Computed values

WC run on InGaPAs (No. 160), neutral P vacancy (VP), 28-atom cell, from the pure elements (remark: doubtful: it includes the strain energy of another functional's geometry) finished: defect formation enthalpy ΔHf = 2.68 eV